RhAl₅ (I4/mcm), neutral Al vacancy (9-fold site), periodic cell with 48 atoms by DFT-r2SCAN → density of states within about 0.4 eV of the Fermi level 0.299 states/eV per atom
Sc₈Fe₂In₃Ga₃ (I4/mmm) by DFT-PBEsol → bulk modulus 89 GPa
GeSiO4 (I-4) by DFT-PBEsol → theoretical widest gap near the Fermi level 5.285 eV, theoretical gap between filled and empty levels 5.285 eV
aluminum tetraoxycarbide (Cmc2₁), Mn atom occupying an Al lattice site (site 3 of 3), 1 of 24 replaced by DFT-HSE06 → lattice constant a 5.754 Å, lattice constant b 8.530 Å, lattice constant c 9.125 Å, mean distance from the doped site to its 4 nearest neighbours 1.957 Å, change in volume per atom 0.415 %
V₃W (Fm-3m), neutral vanadium vacancy (next to 4 V and 4 W), W-rich limit, 32-atom supercell by DFT-r2SCAN → formation energy 3.08 eV
CaMgLaAg (P4mm), In substituting for Mg, 1 in 8 by r²SCAN+SOC (remark: doubtful: it includes the strain energy of another functional's geometry) → substitution energy -1.11 eV
SrCa5Se6 (C2/m), As substituting for Se (site 1 of 2), 1 in 18 by DFT-HSE06 → theoretical widest gap near the Fermi level 1.530 eV, theoretical gap between filled and empty levels 0.782 eV, net spin moment of the cell 1 μB
VPt₄ (101) surface (I4/m), 9.8 Å slab by DFT-HSE06 (remark: doubtful: it includes the strain energy of another functional's geometry) → surface energy 2.37 J/m2
SrPb3Ba2B2N6 (I4mm) by DFT-PBEsol → onset of strong absorption (10 per μm) 1.747 eV, reflectance at 589 nm 36.40 %, refractive index at 589 nm 3.800, extinction coefficient at 589 nm 0.926, refractive index at 193 nm 1.580, extinction coefficient at 193 nm 1.143
Cd₄HgSeTe₄ (Cm) by DFT-PBEsol (remark: doubtful: it relaxed to a cell whose proportions differ from the given one's by over 8%) → lowest optical phonon at the zone centre (negative if imaginary) 18.17 cm⁻¹
CuAg₃Hg₂Sn₂Te₈ (C2) by WC (remark: doubtful: it includes the strain energy of another functional's geometry) → energy of mixing from Cu2HgSnTe4 and Ag2HgSnTe4 in the I-42m structure 1.049 meV/atom
α-tin (311) surface, 7.9 Å layer with hydrogen surface passivation by DFT-r2SCAN → ionization potential 5.01 eV
ScZrTaO6 (P42nm) by WC (remark: doubtful: it includes the strain energy of another functional's geometry) → formation energy -3.41 eV/atom
TaRhAl₂ (110) surface (P4/mmm), 8.3 Å slab by SOGGA (remark: doubtful: it includes the strain energy of another functional's geometry) → surface energy 2.35 J/m2
Ba₃Fe₂O₅Te (P4/mmm), N atom occupying an O lattice site (site 2 of 2), 1 of 15 replaced by DFT-r2SCAN (remark: not the ground state; doubtful: the cells may differ in a second way, such as a distortion that only some of them made, so their differences needn't come from the stated change) → density of states within about 0.4 eV of the Fermi level 0.270 states/eV per atom, spin polarisation near the Fermi level -40.39 %
Y₃PtAl₃Ge₂ (10-10) surface (P-62m), 6.0 Å slab by HISS+SOC → density of states within about 0.2 eV of the Fermi level 0.250 states/eV per atom